Computed values

## pristine W(110), C atom (in CO; bonded to O, and to 4 W of the surface) of the adsorbed product of the step Co(C5H5)(CO)* → Co(C5H5)* + CO* (earlier: CoCp(CO)2 dissociates at its bond to CO), coverage 0.88 × 10¹⁴ cm⁻²
r2SCAN+rVV10 results
remark: the product may have lower forms
d(C–O): 1.26 Å
length of the shortest bond from carbon to surface tungsten: 1.98 Å
longest adsorbate–surface C–W bond: 2.69 Å
Δz above the uppermost heavy atom of the adsorbate-free surface: 1.5 Å

## clean rutile SnO₂(110) surface, C atom (in C5HF6O2; bonded to O and 2 C; one of 2 alike) of reacted hexafluoroacetylacetone (enol) (split into C5HF6O2 (on Sn) and H (on O)), coverage 0.78 × 10¹⁴ cm⁻²
r2SCAN+rVV10 results
remark: other products may be lower
d(C–O): 1.27 Å
smallest bonded C–C distance: 1.38 Å
max. C-C bond distance: 1.54 Å
Δz above the uppermost heavy atom of the adsorbate-free surface: 1.5 Å

## ferroelectric orthorhombic HfO₂, Y–C defect pair (Y_Hf–C_O), net charge -1, oxygen site of coordination number 4, defect symmetry C1
HSE06 at r2SCAN's lattice results
d(C–O) at the defect: 1.581 Å

## clean (101̄0)-oriented GaN surface, C atom (bonded to O and 2 C) of intact adsorbed acetylacetone (enol), coverage 1.01 × 10¹⁴ cm⁻²
r2SCAN+rVV10 results
remark: at best metastable, as a reacted form is lower
d(C–O): 1.28 Å
smallest bonded C–C distance: 1.42 Å
max. C-C bond distance: 1.50 Å
Δz above the uppermost heavy atom of the adsorbate-free surface: 2.2 Å

## bare wurtzite ZnO(10-10), C atom (in C5H7O2; bonded to O and 2 C; one of 2 alike) of reacted acetylacetone (enol) (split into C5H7O2 (on Zn) and H (on O)), coverage 0.75 per nm²
r2SCAN+rVV10 results
remark: other products may be lower
d(C–O): 1.28 Å
smallest bonded C–C distance: 1.40 Å
max. C-C bond distance: 1.49 Å
Δz above the uppermost heavy atom of the adsorbate-free surface: 2.5 Å

## pristine (101) facet of anatase TiO₂, C atom (bonded to O and 2 C; one of 2 alike) of intact adsorbed acetylacetone (enol), coverage 0.86 × 10¹⁴ cm⁻²
r2SCAN+rVV10 results
d(C–O): 1.27 Å
smallest bonded C–C distance: 1.42 Å
max. C-C bond distance: 1.49 Å
Δz above the uppermost heavy atom of the adsorbate-free surface: 2.2 Å

## bare cubic TaN(100), distorted, C atom (bonded to O and W, and to 2 Ta of the surface; one of 2 alike) of intact adsorbed W(CO)6, coverage 0.65 per nm²
r2SCAN+rVV10 results
remark: the thin slab distorts; the surface is metastable, as it has a lower form; a lower magnetic state wasn't used
d(C–O): 1.28 Å
d(C–W): 2.27 Å
length of the shortest bond from carbon to surface tantalum: 2.05 Å
longest adsorbate–surface C–Ta bond: 2.47 Å
Δz above the uppermost heavy atom of the adsorbate-free surface: 1.3 Å